Calculated properties

beryllium bromide in No. 152 was studied in PBEsol0, where its theoretical width of the largest electronic gap close to E$_{F}$ equals 6.908 eV and its theoretical energy of the lowest unoccupied state relative to the highest occupied state equals 6.908 eV.
Within MACE-MPA-0 (machine-learned potential), EuZn$_{2}$P$_{2}$ in No. 164 is found to have a cell volume per atom of 20 Å^3/atom.
Within PBEsol, the (11-20) surface of ordered PbS$_{0.6}$Se$_{0.4}$ in No. 166 (8.5 Å film) is found to have a surface energy per unit area of 0.4 J/m².
A neutral boron monovacancy in CrB-type tantalum monoboride (28-atom cell) was studied in PBEsol, where its average DOS within approximately ±0.4 eV of the Fermi level equals 0.263 states/eV per atom.
WTaS$_{4}$ in No. 187 was studied in PBE+D3(BJ), where its a-axis length equals 3.227 Å and its unit-cell edge length c equals 12.03 Å.
Within LDA, GeSi3C3Sn in P3m1 is found to have an average DOS within approximately ±0.4 eV of the Fermi level of 0.131 states/eV per atom.
Within r²SCAN+SOC, nitrogen at the carbon position (site 2 of 3) in Hf$_{2}$Ta$_{3}$C$_{5}$ in No. 166 (6.67% N) is found to have an average DOS within approximately ±0.4 eV of the Fermi level of 0.239 states/eV per atom.
A (010) surface slab of FeCoB$_{2}$ (about 8 Å thick (on the ordered crystal's own axes)) was studied in RPBE, where its average DOS within approximately ±0.2 eV of the Fermi level equals 0.761 states/eV per atom, its spin polarization P close to the Fermi level equals -30.41 % and its maximum local spin moment equals 2.036 μB.
AuAsO$_{4}$ in No. 15 was studied in vdW-DF, where its theoretical width of the largest electronic gap close to E$_{F}$ equals 1.743 eV and its theoretical energy of the lowest unoccupied state relative to the highest occupied state equals 1.743 eV.
Within HSE06@PBE, Cd$_{3}$Zn$_{2}$S$_{4}$Te in No. 8 is found to have a theoretical width of the largest electronic gap close to E$_{F}$ of 1.249 eV and a theoretical energy of the lowest unoccupied state relative to the highest occupied state of 1.249 eV.
ZrNb2CN2 in Immm was studied in PBEsol, where its average DOS within approximately ±0.2 eV of the Fermi level equals 0.396 states/eV per atom, its G$_{H}$ equals 153.8 GPa, its Hill Young's modulus E$_{H}$ equals 392.2 GPa, its VRH Poisson's ratio equals 0.275, its longitudinal sound velocity v$_{l}$ (polycrystalline) equals 7.937 km s⁻¹ and its v$_{t}$ (polycrystal) equals 4.419 km s⁻¹.
The (100) surface of ordered Hf$_{0.5}$Ti$_{0.5}$O$_{2}$ in No. 51 (5.8 Å film) was studied in PET-OMat-S+D3(BJ) (machine-learned potential), where its surface energy per unit area equals 1.1 J/m².